Simulation summary

## amorphous In-Ga-Zn oxide (In:Ga:Zn = 2:1:1), O atom (bonded to 1 In, 1 Ga and 1 Zn; 2.55 Å from the defect) at an O vacancy holding one H (charge -1; as H on metal; the missing O was bonded to 1 In and 2 Ga; nearest metals Ga at 1.9 Å, Ga at 2.0 Å, In at 2.3 Å, In at 3.0 Å and Zn at 3.5 Å)
DFT-r2SCAN results
remark: not checked against measurements; a learned potential made the glass; it may ionize in a larger cell; metals trap two of the electrons, and in HSE06 such forms are almost never as stable as charge +1; without the cell's charged background, about 0.2 eV higher per unit of positive charge; with the core hole its sign may differ
initial-state O 1s core-level binding energy shift relative to the O average in the defect-free film: 0.10 eV
O 1s binding energy shift without final-state effects, relative to the same atom in the absence of the defect: 0.17 eV

## CH$_3$CH(CH$_3$)NC(CH)NCH(CH$_3$)CH$_3$* → CH$_3$CH(CH$_3$)NC(C)NCH(CH$_3$)CH$_3$* + H* on Co/Si-terminated CoSi$_2$(110)
rev-vdW-DF2 results
d(C–H) at the transition state for the bond being cleaved: 1.72 Å
magnitude of the TS imaginary frequency with the slab atoms held fixed: 703 cm-1
net adsorbate charge at the transition state from Bader analysis: -2.44 e
zero-point energy correction to the forward activation energy: -0.10 eV